Computed values

Formula & Space group & System & Functional & Remark & Result \\
\hline
CeCr4Mn3O12 & Im-3 & neutral Cr-on-Mn antisite, 40-atom cell, from the pure elements & PBEsol & not the ground state & E_f -0.04 eV \\
La6Sn2NO & #225 & P_N, 1/4 substitution & r2SCAN & - & unit-cell parameter a 10.28 angstrom; ⟨d⟩ from the doped site to its 6 NNs 2.726 angstrom; relative change in volume per atom 3.414 % \\
M-type GdTaO4 & C2/c & Hf substituting for Gd, 1 in 4 & PBEsol+U & doubtful & total spin moment ms of the cell 21.77 μ_B; max. atomic spin moment ms 6.854 μ_B \\
gamma2-Mn5Al8 & - & Li_Al (next to 7 Al and 5 Mn), 1/16 substitution & r2SCAN & - & substitution energy 0.49 eV \\